Computed values

formula  space group  system  method  remark  surface energy σ [J m⁻²]
CuHg$_2$GaSe$_4$(102) surface  I$\bar{4}$  -  r²SCAN+rVV10  -  0.44
Sc$_2$Si$_2$O$_7$(001) surface  P2$_1$/m  -  r²SCAN+rVV10  -  1.28
Sr$_3$Mg$_8$Cr(PO$_4$)$_8$(102) surface  P$\bar{1}$  -  r2SCAN  -  0.55
LaPd$_6$Cu$_6$(010) surface  Immm  -  r2SCAN  -  1.52
Ca$_3$MgSe$_4$(111) surface  P4/mmm  -  r²SCAN+rVV10  -  0.64
Sr$_2$PdGa(0001) surface  R3m  -  r²SCAN+rVV10  -  0.32
ScZrOs$_2$(111) surface  Fm$\bar{3}$m  -  r2SCAN  -  2.75
Tl$_2$PbSb(010) surface  Pbcm  -  r²SCAN+rVV10  -  0.41
Ti8O9  C2/m  (110) surface  r2SCAN  -  1.09
Hf$_3$Os$_3$GeSb$_2$(11$\bar{2}$1) surface  P$\bar{6}$2m  -  r2SCAN  -  1.37
Y$_4$HfN$_5$(001) surface  I4/m  -  r²SCAN+rVV10  -  1.40
ThCoGa  P-62m  (11-20) surface, no spin  r2SCAN  -  1.48
Ca$_2$GaSnN(001) surface  P2$_1$/m  -  r2SCAN  -  0.59
Ba$_2$CaWO$_6$(111) surface  Fm$\bar{3}$m  -  r2SCAN  -  1.18
MoRh$_6$Sn(113) surface  P4/mmm  -  r2SCAN  -  2.18
Zr$_5$N$_2$(111) surface  C2/c  -  r²SCAN+rVV10  -  2.30
Fe2Pt  I4/mmm  (101) surface  r2SCAN  perhaps lowered by a distortion  2.15
Ba3CdNb2O9  P-3m1  (01-12) surface  r2SCAN  -  0.85
Ho2InSe  P4/nmm  (111) surface  r2SCAN  -  0.75
Ca$_3$Cu$_4$Sn$_4$(121) surface  Immm  -  r2SCAN  -  0.82
Si$_2$BP(001) surface  I$\bar{4}$2d  -  r2SCAN  may be polar  1.82
Sm$_2$Pd$_5$Cu$_5$(010) surface  Pmmm  -  r2SCAN  -  1.54
CsInF3  Fm-3m  (331) surface  r2SCAN  -  0.23
SrSi$_2$(111) surface  Pnma  -  r²SCAN+rVV10  -  0.74